According to DFT-r2SCAN, tetragonal MnAu5Cu (P4/mmm) has an average DOS within approximately ±0.4 eV of the Fermi level of 0.255 states/eV per atom and a largest local spin magnetic moment μ_spin of 4.489 μ_B.
At the r2SCAN-L level, Ag substituting for Ti in C54 TiSi2 (Fddd) (1 in 12) shows an average DOS within approximately ±0.4 eV of the Fermi level of 0.365 states/eV per atom.